Computed values

Calculations on BaMn2As2 in I4/mmm with r2SCAN+rVV10 yield a density of 5.75 g/cm³ and a cohesive energy of 4.05 eV/atom. Calculations on FeTi2W13 in No. 166 with DFT-r2SCAN yield a shear modulus of 117 GPa and a Young's modulus of 308 GPa. Calculations on BiS7Ta2 in No. 140 with r2SCAN+rVV10 yield a density of 7.20 g/cm³, an energy above competing phases of 353 meV/atom, a cohesive energy of 4.60 eV/atom and a states at Fermi level of 0.37 per eV per atom. Calculations on ordered Zr0.75Ti0.25N in No. 166 with DFT-r2SCAN yield a calculated band gap of 0.0 eV.